Calculated properties

Within PBEsol+DMFT, Ti₃Ru (space group Fm-3m, No. 225) (at 7.5 GPa) is found to have a largest local d moment surviving at long times in the paramagnet of 0.635 Bohr magnetons, a highest instantaneous on-site magnetic moment of the d electrons of 1.765 Bohr magnetons and a mass enhancement m*/m of 1.363.
Cr₂TaNbC₄ (space group Imma, No. 74) (Imma ordered phase, 46% dissimilar pairs) was studied in PBEsol+DMFT, where its largest local d moment surviving at long times in the paramagnet equals 1.225 Bohr magnetons, its highest instantaneous on-site magnetic moment of the d electrons equals 2.235 Bohr magnetons and its mass enhancement m*/m equals 2.599.
CuClI (space group P-1, No. 2) was studied in PBEsol+DMFT, where its largest local d moment surviving at long times in the paramagnet equals 0.014 Bohr magnetons, its highest instantaneous on-site magnetic moment of the d electrons equals 0.301 Bohr magnetons and its mass enhancement m*/m equals 1.002.
Within PBEsol+DMFT, Co₄ZnSi₃ (space group R3, No. 146) is found to have a largest local d moment surviving at long times in the paramagnet of 0.249 Bohr magnetons, a highest instantaneous on-site magnetic moment of the d electrons of 1.342 Bohr magnetons and a mass enhancement m*/m of 1.447.
Rb₃CrO₄ (space group I-42m, No. 121) (lattice fixed to that of K₃CrO₄) was studied in PBEsol+DMFT, where its largest local d moment surviving at long times in the paramagnet equals 0.958 Bohr magnetons, its highest instantaneous on-site magnetic moment of the d electrons equals 1.775 Bohr magnetons and its mass enhancement m*/m equals 2.489.
Within PBEsol+DMFT, La2FeGaC (space group P4/mmm) (on the lattice of Sc2FeGaC) is found to have a largest local d moment surviving at long times in the paramagnet of 0.436 Bohr magnetons, a highest instantaneous on-site magnetic moment of the d electrons of 1.795 Bohr magnetons and a mass enhancement m*/m of 1.349.
RuCuAl4 (space group C2/m) was studied in PBEsol+DMFT, where its largest local d moment surviving at long times in the paramagnet equals 0.060 Bohr magnetons, its highest instantaneous on-site magnetic moment of the d electrons equals 1.384 Bohr magnetons and its mass enhancement m*/m equals 1.068.
Ca2Fe2Ge2N (space group C2/m) was studied in PBEsol+DMFT, where its largest local d moment surviving at long times in the paramagnet equals 0.284 Bohr magnetons, its highest instantaneous on-site magnetic moment of the d electrons equals 1.817 Bohr magnetons and its mass enhancement m*/m equals 1.352.
Fe₃B (triiron boride) (space group I-42m, No. 121) (+3% (001) biaxial strain, out-of-plane dimension fixed) was studied in PBEsol+DMFT, where its largest local d moment surviving at long times in the paramagnet equals 1.285 Bohr magnetons, its highest instantaneous on-site magnetic moment of the d electrons equals 2.125 Bohr magnetons and its mass enhancement m*/m equals 2.647.
MgV₂O₅ (space group Cmcm, No. 63) (+3.38% shear deformation between [001] and [100]) was studied in PBEsol+DMFT, where its largest local d moment surviving at long times in the paramagnet equals 1.016 Bohr magnetons and its highest instantaneous on-site magnetic moment of the d electrons equals 1.593 Bohr magnetons.
Within PBEsol+DMFT, Fe6C3N2 (space group R-3m) (on the lattice of Al6C3N2) is found to have a largest local d moment surviving at long times in the paramagnet of 2.215 Bohr magnetons and a highest instantaneous on-site magnetic moment of the d electrons of 2.738 Bohr magnetons.
Within PBEsol+DMFT, IrRhIn4 (space group P4/mmm) is found to have a largest local d moment surviving at long times in the paramagnet of 0.039 Bohr magnetons, a highest instantaneous on-site magnetic moment of the d electrons of 1.095 Bohr magnetons and a mass enhancement m*/m of 1.025.
Within PBEsol+DMFT, V₅Te₄ (space group I4/m, No. 87) (+2.25% shear deformation between [001] and [110]) is found to have a largest local d moment surviving at long times in the paramagnet of 0.514 Bohr magnetons, a highest instantaneous on-site magnetic moment of the d electrons of 1.938 Bohr magnetons and a mass enhancement m*/m of 1.697.
Within PBEsol+DMFT, YCr2Si2 (space group I4/mmm) is found to have a largest local d moment surviving at long times in the paramagnet of 2.735 Bohr magnetons and a highest instantaneous on-site magnetic moment of the d electrons of 3.220 Bohr magnetons.
Within PBEsol+DMFT, Fe₂CoMn₃Ni₂ (space group R3m, No. 160) is found to have a largest local d moment surviving at long times in the paramagnet of 0.950 Bohr magnetons, a highest instantaneous on-site magnetic moment of the d electrons of 2.185 Bohr magnetons and a mass enhancement m*/m of 1.885.
TiSn₂SSe₅ (space group P3m1, No. 156) was studied in PBEsol+DMFT, where its largest local d moment surviving at long times in the paramagnet equals 0.000 Bohr magnetons and its highest instantaneous on-site magnetic moment of the d electrons equals 1.425 Bohr magnetons.
Ti3MoRu3Co (space group P4mm) was studied in PBEsol+DMFT, where its largest local d moment surviving at long times in the paramagnet equals 0.851 Bohr magnetons, its highest instantaneous on-site magnetic moment of the d electrons equals 1.813 Bohr magnetons and its mass enhancement m*/m equals 1.852.
HfMnCoRh (space group F-43m, No. 216) (under uniaxial strain of +1% in the [001] direction) was studied in PBEsol+DMFT, where its largest local d moment surviving at long times in the paramagnet equals 3.852 Bohr magnetons and its highest instantaneous on-site magnetic moment of the d electrons equals 3.964 Bohr magnetons.
Within PBEsol+DMFT, GdRhGa (space group C2/m, No. 12) is found to have a largest local d moment surviving at long times in the paramagnet of 0.030 Bohr magnetons, a highest instantaneous on-site magnetic moment of the d electrons of 1.182 Bohr magnetons and a mass enhancement m*/m of 1.033.
Within PBEsol+DMFT, Ni3IrPt4 (space group I4/mmm) is found to have a largest local d moment surviving at long times in the paramagnet of 0.497 Bohr magnetons, a highest instantaneous on-site magnetic moment of the d electrons of 1.061 Bohr magnetons and a mass enhancement m*/m of 1.669.
Within PBEsol+DMFT, BaCo2Si (space group Pmmn) is found to have a largest local d moment surviving at long times in the paramagnet of 0.686 Bohr magnetons, a highest instantaneous on-site magnetic moment of the d electrons of 1.484 Bohr magnetons and a mass enhancement m*/m of 2.247.
GdNi₂P₂ (space group I4/mmm, No. 139) (under uniaxial strain of -1.6% in the [100] direction) was studied in PBEsol+DMFT, where its largest local d moment surviving at long times in the paramagnet equals 0.025 Bohr magnetons, its highest instantaneous on-site magnetic moment of the d electrons equals 0.967 Bohr magnetons and its mass enhancement m*/m equals 1.145.
LuNb₂Al₄ (space group I4/mmm, No. 139) was studied in PBEsol+DMFT, where its largest local d moment surviving at long times in the paramagnet equals 0.084 Bohr magnetons, its highest instantaneous on-site magnetic moment of the d electrons equals 1.754 Bohr magnetons and its mass enhancement m*/m equals 1.073.
Pt₂Co₃Ni₂Al₇ (space group P2/m, No. 10) (+3% shear deformation between [010] and [100]) was studied in PBEsol+DMFT, where its largest local d moment surviving at long times in the paramagnet equals 0.382 Bohr magnetons, its highest instantaneous on-site magnetic moment of the d electrons equals 1.346 Bohr magnetons and its mass enhancement m*/m equals 1.501.